Computed values

SnZnCu2O4 in P-3m1, (0001) in-plane biaxial strain of +0.75% | PBEsol | strain along the (0001) plane normal -0.518 %
GeBiSbTe4 in R3m, (0001) in-plane biaxial strain of +0.8% | rVV10 | strain along the (0001) plane normal -0.882 %
TiSiC2 in P3m1, -1% biaxial strain in the (0001) plane | PBE | strain along the (0001) plane normal 1.083 %
PbTi3 in P63/mmc, (0001) in-plane biaxial strain of +1.2% | r²SCAN | strain along the (0001) plane normal -0.828 %